TaZr2 [P6/mmm, #191]; SOGGA; energy of formation: 0.15 eV/atom